compound, symmetry, case, method, result, experiment
BaPd4Tl2, I4/mcm, -, r2SCAN, cell volume per atom 21.6 Å3/atom, -
Sc2AsTe, R-3m, "wavelength: 633, thickness: 10", "r²SCAN, for the best-conducting or the mean polarisation", lowest plasmon energy for the most conductive or the average polarisation 1.13 eV, -
Sm3WO6Cl3, P6_3/m, (12-30)-oriented surface, r2SCAN, γ_surf 0.63 J/m2, -
Cu, -, (111)-oriented surface, r²SCAN+rVV10, γ_surf 1.89 J/m2, Cu (Fm-3m): mean surface energy = 1.65 J/m² (solid-vapor)
NaZn2InTe4, I-42m, -, r²SCAN+rVV10, largest principal value of the r2SCAN BTE lattice thermal conductivity tensor at 300 K 1.82 W m-1 K-1, -
MgGeAs2, I-42d, -, "Kwant, on bands from HSE06 with spin-orbit coupling", peak forward tunneling current density 2.7 log₁₀ of A/cm²; tunneling resistance-area product (RA) at zero bias -4.1 log₁₀ of Ω cm²; J_tunnel at 0.3 V reverse bias 4.16 log₁₀ of A/cm², -
Hg5Pb, Pmmn, (011) surface, r²SCAN+rVV10, workfunction 4.25 eV, -
CaLaGe3, Fmmm, "wavelength: 555, thickness: 200", PBEsol, "lowest principal plasma energy 1.30 eV; ωp,mid/ωp,max (principal values) 0.86; R(555 nm) 47 %; localized surface plasmon resonance quality factor −ε1/ε2 at 555 nm 0.00; lightness L* 74.2; color coordinate a* 0.00", -
RhTh3Te2, P4/mmm, -, r²SCAN+rVV10, density 11.05 g/cc; energy above the lowest-energy combination of other phases 239 meV per atom; atomization energy per atom 5.93 eV atom⁻¹; DOS at the Fermi level 0.89 per eV per atom, -
Ca2AgGa3, Cm, -, r2SCAN, density 5.13 g/cc; energy above the lowest-energy combination of other phases 10 meV per atom; atomization energy per atom 3.12 eV atom⁻¹; DOS at the Fermi level 0.42 per eV per atom, -
ordered Cd0.5Zn0.5Te, P-4m2, -, HSE06, calculated energy band gap 1.82 eV, -
YInSn2, Cmmm, -, r2SCAN, net spin moment 0.00 μB/atom, -